Simulation summary

When the mean spectrum of 8 random O atoms in a-InGaZnO4 obtained at a quenching rate of 270 K ps⁻¹ (defect-free, quenched sample 2, 1 eV broadening, energy scale calibrated to ZnO's measured peak) is calculated with LAK with a full core hole on r2SCAN geometries (remark: such values missed their lab check; a learned potential made the glass), the X-ray absorption onset E_onset at the O K edge (0.25 Mb criterion) is 531.70 eV, the E_centroid (O K-edge XAS, 528–548 eV) is 538.51 eV, the E_peak (O K-edge XAS, peak 1 of 2) is 534.3 eV and the energy of the 2nd of 2 maxima in the oxygen K-edge X-ray absorption spectrum is 537.7 eV.